Computed values

formula  symmetry  system  functional  result
FrAu2As  P21/m  Si substituting for As, 1 in 8  DFT-PBEsol  lattice parameter along the a axis 4.730 Å; lattice parameter b 7.541 Å; c lattice constant 7.789 Å; mean distance between the dopant and its 4 nearest neighbours 2.358 Å; lattice volume change on a per-atom basis 0.121 %
1T-NbTe2  P-3m1  Bi substituting for Te, 25% Bi  r²SCAN+D3(BJ)  lattice parameter along the a axis 3.617 Å; c lattice constant 7.101 Å; mean distance between the dopant and its 3 nearest neighbours 2.995 Å; lattice volume change on a per-atom basis -0.452 %
HgZn$_{2}$S$_{2}$Se  P3m1  Mg-on-Hg substitution (Mg$_\text{Hg}$), 1 in 4  DFT-r2SCAN  lattice parameter along the a axis 3.974 Å; c lattice constant 9.825 Å; mean distance between the dopant and its 4 nearest neighbours 2.426 Å; lattice volume change on a per-atom basis -1.194 %
Sn$_{3}$Ge$_{2}$S$_{5}$Se$_{5}$  P1  Te-on-S substitution (Te$_\text{S}$) (site 2 of 5), 1 in 10  r²SCAN+D3(BJ)  lattice parameter along the a axis 3.682 Å; lattice parameter b 8.823 Å; c lattice constant 11.48 Å; mean distance between the dopant and its 3 nearest neighbours 2.817 Å; lattice volume change on a per-atom basis 2.481 %